Computed values

| Formula | Case | Method | Remark | Computed mean energy of the majority-spin Te p level in the gap (above the valence band edge) [eV] | Computed bottom of the majority-spin Te p level in the gap (above the valence band edge) [eV] | Computed top of the majority-spin Te p level in the gap (above the valence band edge) [eV] | Filling of the majority-spin Te p level in the gap [%] | Share on Te of the majority-spin Te p level in the gap [%] |
|---|---|---|---|---|---|---|---|---|
| InGaZnO4 in the R3m structure with 11.1% Te occupancy of the Ga positions (dopant density 1.4×10²¹ cm⁻³) | crystal with separate Ga and Zn layers, neutral dopants in a periodic supercell, undoped r2SCAN lattice parameters, C_s site symmetry, without SOC | HSE06 on r2SCAN geometries | not checked against measurements; another form is close in energy, and other methods may prefer it | 2.04 | 2.03 | 2.06 | 100 | 53 |